With PBE0, we obtain for ordered W$_{0.5}$Mo$_{0.5}$S$_{0.5}$Te$_{1.5}$ (space group P3m1, no. 156) (strained +3.6% in shear between [11-20] and [0001]) a computed smallest direct gap of 1.774 eV.